DFT results

antimony arsenide [R3m]; PET-OMat-S (machine-learned potential) (remark: doubtful: the cell and its end members may not have kept one structure); energy of mixing from Sb and As in the R-3m structure: -12.31 meV/atom
SbAs3 [R-3m]; LAK (remark: doubtful: it includes the strain energy of another functional's geometry); energy of mixing from Sb and As in the R-3m structure: -1.881 meV/atom